Calculated properties

formula  space group  theory  electronic density of states at the Fermi level N(EF) [per eV per atom]
ScZr2N3  Immm, orthorhombic  r²SCAN  0.26
Sc3As  I-4  r²SCAN  0.81
Ti2Cr4C3As3  C2/c, monoclinic  r²SCAN  0.33
Ba2Sr3Sb3  P6_3/mcm, hexagonal  r2SCAN+rVV10  0.13